DFT (r2SCAN) predicts that a substitutional nitrogen impurity (N_O) in low-density (4.75 g cm⁻³) amorphous InGaZnO4 (remark: a learned potential made the glass; not checked against measurements, and a related check on crystals missed) has a standard deviation over sites of the transition level (+1/-1) of 0.20 eV.